| crystal | symmetry | system | functional | result |
|---|---|---|---|---|
| Al<sub>12</sub>NbZr<sub>3</sub> | P4mm | neutral point defect V<sub>Zr</sub> (site 1 of 3), 64-atom supercell | r2SCAN+SOC | density of states within about 0.4 eV of the Fermi level 0.274 states/eV per atom |
| Zr2Fe3Ge | P63/mmc | - | r²SCAN | density of states within about 0.4 eV of the Fermi level 0.503 states/eV per atom; spin polarisation near the Fermi level -5.08 %; largest spin moment on one atom 2.361 μB |